Computed values

crystal  symmetry  case  functional  energy relative to the unstrained cell [meV/atom]  uniaxial stress, positive in tension [GPa]
ScInTe3  Cmc21  under uniaxial strain of -4.5% in the [100] direction  r2SCAN+D3(BJ)  12.65  -2.781